monoclinic intermetallic La3Rh2Ga3 (C2/m, no. 12) / DFT-r2SCAN / plasma frequency 2.85 eV / rms Fermi velocity 4.01 ×10⁵ m/s / resistivity times mean free path 25.7 ×10⁻¹⁶ Ω m² / lowest plasma frequency 2.43 eV / highest plasma frequency 3.32 eV / resistivity times mean free path along best axis 19.7 ×10⁻¹⁶ Ω m²
monoclinic Pt2Se3Te (C2/m, no. 12) / r2SCAN+rVV10 / hole density of states mass 2.1 m_e / effective density of valence states at 300 K 7.5e+19 per cm³ / distance to the next valence band 0.28 eV
tetragonal intermetallic BaAgGa2Al (I-4m2, no. 119) / DFT-r2SCAN / permittivity at 633 nm (ε1) 7.0 / permittivity at 633 nm (ε2) 20
V3CrIr4 (Cmmm) / r2SCAN + SOC / orbital moments (spins along b, Cr) 0.033 μB / orbital moments (spins along a, Cr) 0.019 μB
Pb2Te2O7 (Cm) / DFT-r2SCAN / electrons per atom (filled shells, Te 5p) 1.6 / band centre from the valence band top (filled shells, Te 5p) -4.58 eV / electrons per atom (filled shells, O 2p) 5.0 / band centre from the valence band top (filled shells, O 2p) -2.56 eV
monoclinic NSSn (P2_1/c, no. 14) / DFT-HSE06 / calculated band gap 1.94 eV
orthorhombic BFe2MgO5 (Pbam, no. 55) / r2SCAN+U / mean Bader basin volume (Mg) 4.6 Å³ / mean Bader basin volume (Fe) 8.4 Å³ / mean Bader basin volume (B) 1.6 Å³ / mean Bader basin volume (O) 13.0 Å³
CaMnN3 (Cmcm) / DFT-r2SCAN / nearest neighbours (N–N) 1.25 Å / nearest neighbours (Mn–N) 1.76 Å / nearest neighbours (Ca–N) 2.46 Å
monoclinic Li3OsO4 (lithium osmium oxide) (P2/c, no. 13) / DFT-HSE06 / calculated band gap 2.72 eV
cubic GeMn4Se8 (F-43m, no. 216) / DFT-r2SCAN / formation energy -0.62 eV/atom
rhombohedral K3Sc3HfS8 (potassium scandium hafnium sulfide) (R-3m, no. 166) / DFT-r2SCAN / distance to the next valence band 0.00 eV
cubic Ba4Bi3ScO12 (barium bismuth scandium oxide) (Im-3m, no. 229) / DFT-r2SCAN / absorption of a small sphere in water (400 to 700 nm) 9.8 μm²/μm³ / absorption of a small sphere in water (700 to 1350 nm) 3.2 μm²/μm³
monoclinic intermetallic AuIn8Bi2 (C2/m, no. 12) / DFT-r2SCAN / nearest neighbours (Au–In) 2.78 Å / nearest neighbours (In–In) 2.98 Å / nearest neighbours (In–Bi) 3.13 Å
monoclinic intermetallic Sr3CaNi (P2_1/m, no. 11) / DFT-r2SCAN / magnetic moment 0.00 μB/atom
monoclinic NiFe5O8 (nickel iron oxide) (C2/m, no. 12) / r2SCAN+U shifted to the HSE06 gap / refractive index at 589 nm (at 19° from a) 2.29 / refractive index at 589 nm (at 54° from c) 2.53 / refractive index at 589 nm (along b) 2.54
hexagonal YbCuGe (ytterbium copper germanide) (P6_3/mmc, no. 194) / DFT-r2SCAN / sizes of spin moments (with spin-orbit coupling, Yb) 0.23 μB
monoclinic TlFe2PdCl8 (thallium iron palladium chloride) (C2/m, no. 12) / r2SCAN+U+rVV10 shifted to the HSE06 gap / onset of direct absorption at 10 per μm 1.81 eV / efficiency of an ideal solar cell 0.5 μm thick by direct absorption 30.0 %
monoclinic intermetallic Ba2Ir2Sn (C2/c, no. 15) / DFT-r2SCAN / wavelength (dip in reflectance) 420 nm / reflectance (dip in reflectance) 43 %
NiPt6Ga (P4/mmm) / DFT-r2SCAN / quadrupole coupling size (Ga) 2.21 MHz / highest NQR line (Ga) 1.24 MHz
YAgNpS4 (Imma) / r2SCAN+rVV10 / distance to the next valence band of its spin 0.00 eV
trigonal LaTiNbO6 (lanthanum titanium niobium oxide) (P-31c, no. 163) / DFT-r2SCAN / electron mass (in the ab plane) 5.8 m_e / electron mass (along c) 6.2 m_e
BaSr2Pd (Pnna) / DFT-r2SCAN / quadrupole coupling size (Sr) 26.5 MHz / highest NQR line (Sr) 4.40 MHz / field gradient Vzz (Pd) 1.93 ×10²¹ V/m² / field gradient's asymmetry (Pd) 0.75 / quadrupole coupling size (Pd) 30.8 MHz / highest NQR line (Pd) 8.51 MHz
cubic AgCu3Mn4O12 (silver copper manganese oxide) (Im-3, no. 204) / r2SCAN+U / magnetisation 0.11 T / spin polarisation at Fermi level 67 %
ThOSe (P4/nmm) / DFT-r2SCAN / electron density of states mass 0.56 m_e / effective density of conduction states at 300 K 1e+19 per cm³ / distance to the next conduction band 0.93 eV / hole mass 0.51 m_e / hole density of states mass 0.87 m_e / effective density of valence states at 300 K 2.1e+19 per cm³
monoclinic As2P3Sc6Se (C2/m, no. 12) / DFT-r2SCAN / reflectance (450 nm) 38 % / reflectance (550 nm) 39 % / reflectance (633 nm) 39 % / reflectance (650 nm) 38 %
hexagonal intermetallic BaIn3 (P6_3/mmc, no. 194) / DFT-r2SCAN / permittivity at 633 nm (ε1) -8.2 / permittivity at 633 nm (ε2) 14
triclinic Cs2Sn2Se3 (cesium tin selenide) (P-1, no. 2) / r2SCAN+rVV10 / field gradient Vzz (Cs) 6.00 ×10²¹ V/m² / field gradient's asymmetry (Cs) 0.49 / quadrupole coupling size (Cs) 0.497 MHz / highest NQR line (Cs) 0.104 MHz / field gradient Vzz (Sn) -13.8 ×10²¹ V/m² / field gradient's asymmetry (Sn) 0.14
tetragonal intermetallic NiPdPtAl (I-4m2, no. 119) / DFT-r2SCAN / electrons per atom (filled shells, Ni 3d) 8.8 / band centre from the Fermi level (filled shells, Ni 3d) -1.48 eV / electrons per atom (filled shells, Pd 4d) 9.4 / band centre from the Fermi level (filled shells, Pd 4d) -3.58 eV / electrons per atom (filled shells, Pt 5d) 9.1 / band centre from the Fermi level (filled shells, Pt 5d) -3.87 eV
Zr3Co2Al5 (P4/mbm) / DFT-r2SCAN / states at the Fermi level per eV per atom of its element (Zr 4d) 0.74 / states at the Fermi level per eV per atom of its element (Co 3d) 0.62 / states at the Fermi level per eV per atom of its element (Al 3p) 0.17
Nb4Sn2CN (P-3m1) / DFT-r2SCAN / reflectance (450 nm) 47 % / reflectance (550 nm) 50 % / reflectance (633 nm) 58 % / reflectance (650 nm) 60 %
tetragonal intermetallic Zr6CuAg (I4/mmm, no. 139) / DFT-r2SCAN / elastic constant (C11) 143 GPa / elastic constant (C12) 81.8 GPa / elastic constant (C13) 88.4 GPa / elastic constant (C33) 140 GPa / elastic constant (C44) 63.2 GPa / elastic constant (C66) 62.0 GPa
orthorhombic Cl3F2K2Sb (P2_12_12_1, no. 19) / DFT-r2SCAN / mean Bader basin volume (K) 20.7 Å³ / mean Bader basin volume (Sb) 19.4 Å³ / mean Bader basin volume (Cl) 34.0 Å³ / mean Bader basin volume (F) 15.9 Å³